First-principles data

With PBE0-D3(BJ)/SMD//B3LYP-D4 with no outer waters, we obtain for the aqueous-phase complexation reaction TaO(OH)3(H2O)2 + C6H9NO6 ⇌ Ta(C6H6NO6)(OH)2(H2O) + 3 H2O (ligand, in any protonation state: nitrilotriacetate) (remark: not checked against measurements, and ωB97M-V/SMD's mean absolute error on binding constants is 9.3 log units) a log10 equilibrium constant (25 °C) of 16.7.
Calculations on the aqueous-phase complexation reaction MoO(OH)3(H2O) + C6H8O7 ⇌ MoO(C6H5O7)(H2O)2 + 2 H2O (ligand, in any protonation state: citrate) with ωB97M-V/C-PCM//B3LYP-D4 with no outer waters (remark: not checked against measurements, and ωB97M-V/SMD's mean absolute error on binding constants is 9.3 log units) yield a log10 equilibrium constant (25 °C) of 4.1.
With DLPNO-CCSD(T)/CBS//B3LYP-D4 plus ωB97M-V/SMD solvation with no outer waters, we obtain for the aqueous equilibrium [WO3(OH)]⁻ + C6H6O3 ⇌ [WO2(C6H5O3)(OH)2]⁻ (ligand, in any protonation state: maltolate) (remark: not checked against measurements, and ωB97M-V/SMD's mean absolute error on binding constants is 9.3 log units) a log10 equilibrium constant (25 °C) of 2.6.
With ωB97M-V/C-PCM//B3LYP-D4 with no outer waters, we obtain for [Hf(OH)6]2- + C2H4O3 = [Hf(C2H2O3)(OH)4]2- + 2 H2O (aqueous) (ligand, in any protonation state: glycolate) (remark: not checked against measurements, and ωB97M-V/SMD's mean absolute error on binding constants is 9.3 log units) a log10 equilibrium constant (25 °C) of 15.9.
Calculations on the formation of [B(C6H5O7)(OH)]⁻ and 3 H2O from [B(OH)4]⁻ and C6H8O7 in water (ligand, in any protonation state: citrate) with ωB97M-V/SMD//B3LYP-D4 with no outer waters (remark: not checked against measurements, and ωB97M-V/SMD's mean absolute error on binding constants is 9.3 log units) yield a log10 equilibrium constant (25 °C) of 15.1 and a ΔrG⦵(25 °C) of -86.3 kJ mol⁻¹.
Calculations on the aqueous-phase complexation reaction Zr(OH)4(H2O)2 + C5H9NO2 ⇌ Zr(C5H8NO2)(OH)3(H2O) + 2 H2O (ligand, in any protonation state: L-prolinate) with r²SCAN-D4/SMD//B3LYP-D4 with no outer waters (remark: not checked against measurements, and ωB97M-V/SMD's mean absolute error on binding constants is 9.3 log units) yield a log10 equilibrium constant (25 °C) of 3.7.
Calculations on the formation of [Ge(C7H4O3)(OH)3]⁻ and 2 H2O from [Ge(OH)5]⁻ and C7H6O3 in water (ligand, in any protonation state: salicylate) with PBE0-D3(BJ)/SMD//B3LYP-D4 with no outer waters (remark: not checked against measurements, and ωB97M-V/SMD's mean absolute error on binding constants is 9.3 log units) yield a log10 equilibrium constant (25 °C) of 6.5.
With ωB97M-V/SMD//B3LYP-D4 with 12 explicit outer waters plus a DLPNO-CCSD(T) correction found without them, we obtain for the aqueous equilibrium [Pt(OH)4(H2O)2] + C5H8O2 ⇌ [Pt(C5H7O2)(OH)3(H2O)2] + H2O (ligand, in any protonation state: acetylacetonate) (remark: not checked against measurements, and ωB97M-V/SMD's mean absolute error on binding constants is 2.5 log units) a log10 equilibrium constant (25 °C) of 9.5.
With r²SCAN-D4/SMD//B3LYP-D4 with no outer waters, we obtain for [Hf(OH)6]2- + C3H6O3 = [Hf(C3H4O3)(OH)4]2- + 2 H2O (aqueous) (ligand, in any protonation state: L-lactate) (remark: not checked against measurements, and ωB97M-V/SMD's mean absolute error on binding constants is 9.3 log units) a log10 equilibrium constant (25 °C) of 14.5.
Calculations on the formation of [Ge(C4H4O5)(OH)3]⁻ and 2 H2O from [Ge(OH)5]⁻ and C4H6O5 in water (ligand, in any protonation state: L-malate) with r²SCAN-D4/SMD//B3LYP-D4 with 12 explicit outer waters (remark: not checked against measurements, and ωB97M-V/SMD's mean absolute error on binding constants is 2.5 log units) yield a log10 equilibrium constant (25 °C) of 6.0.
With r²SCAN-D4/SMD//B3LYP-D4 with 12 explicit outer waters, we obtain for ligand exchange between [TaF(OH)5]⁻ and HF yielding [TaOF2(OH)2(H2O)]⁻ and H2O in aqueous solution (remark: not checked against measurements, and ωB97M-V/SMD's mean absolute error on binding constants is 2.5 log units) a log10 equilibrium constant (25 °C) of 7.6.
With PBE0-D3(BJ)/SMD//B3LYP-D4 with no outer waters, we obtain for the aqueous equilibrium [WO(OH)3(H2O)2] + C4H6O6 ⇌ [WO(C4H4O6)(OH)(H2O)] + 3 H2O (ligand, in any protonation state: L-tartrate) (remark: not checked against measurements, and ωB97M-V/SMD's mean absolute error on binding constants is 9.3 log units) a log10 equilibrium constant (25 °C) of 6.9.
With r²SCAN-D4/SMD//B3LYP-D4 with 12 explicit outer waters, we obtain for the aqueous equilibrium [VO2(H3PO4)(H2O)3]⁺ + H3PO4 ⇌ [VO(H2PO4)(H3PO4)(OH)(H2O)2]⁺ + H2O (ligand, in any protonation state: phosphate) (remark: not checked against measurements, and ωB97M-V/SMD's mean absolute error on binding constants is 2.5 log units; a species often fell apart among outer waters) a log10 equilibrium constant (25 °C) of -0.7.
Calculations on the aqueous equilibrium [Ru(OH)4(H2O)2] + C4H6O6 ⇌ [Ru(C4H3O6)(OH)(H2O)2] + 3 H2O (ligand, in any protonation state: L-tartrate) with LC-ωPBE-D3(BJ)/SMD//B3LYP-D4 with no outer waters (remark: not checked against measurements, and ωB97M-V/SMD's mean absolute error on binding constants is 9.3 log units) yield a log10 equilibrium constant (25 °C) of 14.3.
With ωB97M-V/SMD//B3LYP-D4 with 12 explicit outer waters plus a DLPNO-CCSD(T) correction found without them, we obtain for ligand exchange between [AsO2(H3SiO4)(OH)]⁻ and H4SiO4 yielding [AsO2(H3SiO4)2]⁻ and H2O in aqueous solution (ligand, in any protonation state: silicate) (remark: not checked against measurements, and ωB97M-V/SMD's mean absolute error on binding constants is 2.5 log units) a log10 equilibrium constant (25 °C) of -3.4.
Calculations on the aqueous equilibrium [Hf(OH)4(H2O)2] + C4H7NO4 ⇌ [Hf(C4H6NO4)(OH)3(H2O)2] + H2O (ligand, in any protonation state: L-aspartate) with ωB97M-V/SMD//B3LYP-D4 with no outer waters (remark: not checked against measurements, and ωB97M-V/SMD's mean absolute error on binding constants is 9.3 log units) yield a log10 equilibrium constant (25 °C) of 8.6 and a ΔrG⦵(25 °C) of -49.1 kJ mol⁻¹.
Calculations on the formation of [WO3(C2H4NO2)2]²⁻ from [WO3(C2H4NO2)(OH)]²⁻ and C2H5NO2 in aqueous solution with release of H2O (ligand, in any protonation state: glycinate) with ωB97M-V/SMD//B3LYP-D4 with no outer waters (remark: not checked against measurements, and ωB97M-V/SMD's mean absolute error on binding constants is 9.3 log units) yield a log10 equilibrium constant (25 °C) of 3.2 and a ΔrG⦵(25 °C) of -18.3 kJ mol⁻¹.
With ωB97M-V/SMD//B3LYP-D4 with 12 explicit outer waters plus a DLPNO-CCSD(T) correction found without them, we obtain for the formation of [Ti(C7H4O3)(OH)4]²⁻ from [TiO(OH)4]²⁻ and C7H6O3 in aqueous solution with release of H2O (ligand, in any protonation state: salicylate) (remark: not checked against measurements, and ωB97M-V/SMD's mean absolute error on binding constants is 2.5 log units) a log10 equilibrium constant (25 °C) of 9.5.